Simulation summary

At the r2SCAN level, H$_{8}$PNF$_{2}$ (space group F-43m, no. 216) shows a mean electronic relative permittivity of 2.698, a long-wavelength refractive index (mean over directions) of 1.643 and a birefringence (extraordinary less ordinary index) of 0.000.

According to PBEsol, ordered SrTe$_{0.25}$S$_{0.75}$ (space group Pm-3m, no. 221) has a mean electronic relative permittivity of 5.252, a mean lattice thermal conductivity at 300 K of 4.471 W/(m K), a mean lattice thermal conductivity at 300 K with a single isotope of each element of 4.512 W/(m K), a long-wavelength refractive index (mean over directions) of 2.292 and a birefringence (extraordinary less ordinary index) of 0.000.

According to LDA, NaBrF$_{2}$ (space group P6$_{3}$/mmc, no. 194) has a mean electronic relative permittivity of 2.488 and a long-wavelength refractive index (mean over directions) of 1.577.

At the r2SCAN level, FrTl$_{2}$NbSeS$_{3}$ (space group Cm, no. 8) shows a mean electronic relative permittivity of 5.224 and a long-wavelength refractive index (mean over directions) of 2.286.

At the PBEsol level, SrLaAgSe3 (space group C2/m) (remark: doubtful) shows a mean electronic relative permittivity of 8.076 and a long-wavelength refractive index (mean over directions) of 2.842.

At the r2SCAN level, Ba$_{4}$SbI$_{4}$Cl (space group Immm, no. 71) (remark: doubtful: differences from other cells or methods may come from unequal k-meshes, smearings or other settings) shows a mean electronic relative permittivity of 4.169.

At the HLE16 level, CuHg2BS4 (space group I-4) (remark: doubtful) shows a mean electronic relative permittivity of 7.370 and a long-wavelength refractive index (mean over directions) of 2.715.

At the PBEsol level, ordered In$_{0.4}$Ga$_{0.2}$Al$_{0.4}$N (space group R3m, no. 160) (uniaxial [1-100] strain of -1%) (remark: doubtful) shows a mean electronic relative permittivity of 6.463 and a long-wavelength refractive index (mean over directions) of 2.542.